DFT results

AuGaTe2 in R-3m; PET-OMat-S (machine-learned potential); energy of formation -0.1 eV per atom
FeSi-type cobalt monosilicide, +3% (001) biaxial strain, out-of-plane dimension fixed; DFT-PBE; mean distance to the nearest neighbour 2.338 Å; shortest distance from Co to its first shell of neighbours 2.338 Å; longest distance from Co to its first shell of neighbours 2.787 Å
Sr₂Ti₂P₂OF₂ in I4/mmm; BLYP; density of states within about 0.2 eV of the Fermi level 0.455 states/eV per atom
GaAlNAs in P3m1, biaxial ε∥ = -0.8%, (0001) plane; DFT (LDA); density of states within about 0.2 eV of the Fermi level 0.152 states/eV per atom